InAl3Sb4 (P3m1), +2% biaxial strain in the (11-20) plane by r2SCAN+D3(BJ) => elastic strain energy 8.391 meV atom⁻¹, average in-plane stress (σxx + σyy)/2 (tensile > 0) 2.144 GPa